DFT results

Within r2SCAN meta-GGA, an In atom (neighbours O at 2.14, 2.14, 2.17, 2.25, 2.28 and 2.47 Å; nearest metal Zn at 3.02 Å; 5.07 Å from the defect) at an O vacancy (charge +1; the missing O was bonded to 1 In and 2 Ga; nearest metals Ga at 1.7 Å, In at 2.2 Å, Ga at 2.5 Å, Zn at 3.0 Å and Ga at 3.5 Å) in underdense amorphous InGaZnO₄ of density 5.53 g/cm³ (remark: a learned potential made the glass; it may ionize in a larger cell; this form is never the stable one in HSE06) is found to have a net s spin on the atom (in its PAW sphere) of 0.002 electrons, a net p spin on the atom (in its PAW sphere) of 0.001 electrons and a net d spin on the atom (in its PAW sphere) of 0.000 electrons.